- LiMgVO4 (Cmcm): PBE+U (remark: of the electrons alone, at long wavelengths) index of refraction (n) 1.89, double refraction 0.0225
- monoclinic Ti<sub>2</sub>La<sub>2</sub>O<sub>7</sub>: HSE06 (remark: of the electrons alone, at long wavelengths) index of refraction (n) 2.17, double refraction 0.0880
- Mo<sub>3</sub>Bi<sub>2</sub>O<sub>12</sub> (No. 14): r2SCAN+D3 (remark: D3 may have made this false; of the electrons alone, at long wavelengths) index of refraction (n) 2.27, double refraction 0.151
- BaNd2CuO5 (P4/mbm): BLYP (remark: of the electrons alone, at long wavelengths) index of refraction (n) 2.33, double refraction 0.153
- YAP (AlYO<sub>3</sub>): HSEsol (remark: of the electrons alone, at long wavelengths) index of refraction (n) 1.93, double refraction 0.0264; vs experiment: refractive index 1.938 (at 589 nm), size of the birefringence 0.017 (single crystal, at 589 nm)
- defect stannite In<sub>2</sub>HgTe<sub>4</sub>: revPBE+D3 (remark: of the electrons alone, at long wavelengths) index of refraction (n) 3.53, double refraction 0.102
- ZrO2 (P42/nmc): r2SCAN+D3 (remark: of the electrons alone, at long wavelengths) index of refraction (n) 2.26, double refraction 0.124; vs experiment: ZrO2 (baddeleyite, P21/c): size of the birefringence 0.07 (greatest minus least index); ZrO2 (tetragonal, P42/nmc): refractive index 2.05 (film, visible region, approximate)
- cubic double perovskite WMgBa<sub>2</sub>O<sub>6</sub>: PBE+U (remark: of the electrons alone, at long wavelengths) index of refraction (n) 2.10, double refraction 0.000
- PbF<sub>2</sub> (No. 225): PBE (remark: of the electrons alone, at long wavelengths) index of refraction (n) 1.81, double refraction 0.000; vs experiment: refractive index 1.7415 (cubic, single crystal, at 1000 nm)
- chalcopyrite CdSiAs<sub>2</sub>: RPBE (remark: of the electrons alone, at long wavelengths) index of refraction (n) 3.78, double refraction 0.0805
- Ti<sub>4</sub>CdCu<sub>3</sub>O<sub>12</sub> (No. 204): revPBE+D3 (remark: of the electrons alone, at long wavelengths) index of refraction (n) 3.23, double refraction 0.000
- wurtzite CdS: PBE+D3 (remark: of the electrons alone, at long wavelengths) index of refraction (n) 2.45, double refraction 0.0174; vs experiment: refractive index 2.6 (at 500 nm, 298 K), size of the birefringence 0.023 (hexagonal, at 589 nm)
- celestine (SrSO4) (Pnma): revPBE+D3 (remark: of the electrons alone, at long wavelengths) index of refraction (n) 1.67, double refraction 0.0114; vs experiment: refractive index 1.62 (celestite, at 589 nm), size of the birefringence 0.009 (celestine, at 589 nm, gamma minus alpha)
- LiFePO4 (Pnma): PBEsol (remark: of the electrons alone, at long wavelengths) index of refraction (n) 2.11, double refraction 0.218; vs experiment: refractive index 1.694 (triphylite, at 589 nm, least principal value), size of the birefringence 0.007 (triphylite, at 589 nm)
- Mg4Nb2O9 (P-3c1): HSEsol (remark: of the electrons alone, at long wavelengths) index of refraction (n) 1.91, double refraction 0.0218
- galena (PbS): PBE+D3 (remark: of the electrons alone, at long wavelengths) index of refraction (n) 4.14, double refraction 0.000; vs experiment: refractive index 4.1